DFT results

With r2SCAN+D4, we obtain for Cu3AgBr4 (space group P-43m) a volume of 24.0 Å³ per atom.